the rhodium–tantalum neutral-atom pair in isolation (pair potential normalized to the Coulomb repulsion of the bare nuclei, lowest electronic state obtained) was studied in scalar-relativistic r²SCAN (remark: not checked against measurements), where its screening function (0.35 Å apart) equals 0.0805, its screening function (0.4 Å apart) equals 0.0629, its screening function (0.45 Å apart) equals 0.0491, its screening function (0.5 Å apart) equals 0.0383, its screening function (0.6 Å apart) equals 0.0245 and its screening function (0.7 Å apart) equals 0.0162.
gaseous SnOBr (name: bromooxotin) was studied in binary-encounter-Bethe (BEB) theory on Hartree-Fock orbitals with an ωB97M-V threshold (remark: not checked against measurements), where its total electron-impact ionization cross section at 12 eV equals 0.498 Å², its total electron-impact ionization cross section at 15 eV equals 1.92 Å², its total electron-impact ionization cross section at 20 eV equals 4.16 Å², its total electron-impact ionization cross section at 30 eV equals 6.85 Å², its total electron-impact ionization cross section at 50 eV equals 8.72 Å² and its total electron-impact ionization cross section at 70 eV equals 8.91 Å².